Crystal & Space group & Functional & Result \\
\hline
LiLaSbAs & P4/nmm & DFT (PBEsol) & phonon-limited resistivity at 300 K along the best direction 12.15 μΩ cm; ratio of the highest to the lowest resistivity by direction 39.48; phonon-limited resistivity at 77 K by Ziman's formula 3.01 μΩ cm; rise of the phonon-limited resistivity with temperature at 300 K 0.355 % per K; Drude lifetime of the electrons at 300 K 20.3 fs; plasma energy in PBEsol 3.66 eV \\
Li3CoNi3Al7 & R3m & DFT (PBEsol) & phonon-limited resistivity at 300 K along the best direction 8.22 μΩ cm; ratio of the highest to the lowest resistivity by direction 1.97; phonon-limited resistivity at 77 K by Ziman's formula 0.88 μΩ cm; rise of the phonon-limited resistivity with temperature at 300 K 0.413 % per K; Drude lifetime of the electrons at 300 K 19.9 fs; plasma energy in PBEsol 5.00 eV \\
Zr2GeSiTe2 & P-4m2, tetragonal & DFT (PBEsol) & phonon-limited resistivity at 300 K along the best direction 24.56 μΩ cm; ratio of the highest to the lowest resistivity by direction 2.37; phonon-limited resistivity at 77 K by Ziman's formula 4.30 μΩ cm; rise of the phonon-limited resistivity with temperature at 300 K 0.37 % per K; Drude lifetime of the electrons at 300 K 42.7 fs; plasma energy in PBEsol 1.94 eV \\
VW & P4/nmm, tetragonal & r2SCAN meta-GGA & phonon-limited resistivity at 300 K along the best direction 9.08 μΩ cm; ratio of the highest to the lowest resistivity by direction 1.06; phonon-limited resistivity at 77 K by Ziman's formula in r2SCAN 0.99 μΩ cm; rise of the phonon-limited resistivity with temperature at 300 K in r2SCAN 0.39 % per K; Drude lifetime of the electrons at 300 K in r2SCAN 10.0 fs; plasma energy in r2SCAN 7.20 eV \\
CsBaAuHg3 & P3m1, trigonal & DFT (PBEsol) & phonon-limited resistivity at 300 K along the best direction 65.42 μΩ cm; ratio of the highest to the lowest resistivity by direction 5.16; phonon-limited resistivity at 77 K by Ziman's formula 21.64 μΩ cm; rise of the phonon-limited resistivity with temperature at 300 K 0.34 % per K; Drude lifetime of the electrons at 300 K 5.5 fs; plasma energy in PBEsol 3.16 eV \\
antiperovskite La3InN & Pm-3m, cubic & DFT (PBEsol) & phonon-limited resistivity at 300 K along the best direction 33.31 μΩ cm; ratio of the highest to the lowest resistivity by direction 1.00; phonon-limited resistivity at 77 K by Ziman's formula 6.02 μΩ cm; rise of the phonon-limited resistivity with temperature at 300 K 0.36 % per K; Drude lifetime of the electrons at 300 K 11.5 fs; plasma energy in PBEsol 3.57 eV \\
BaPdBi & P-6m2, hexagonal & r2SCAN meta-GGA & phonon-limited resistivity at 300 K along the best direction 31.47 μΩ cm \\
IrSb & P6_3/mmc, hexagonal & r2SCAN meta-GGA & phonon-limited resistivity at 300 K along the best direction 20.47 μΩ cm \\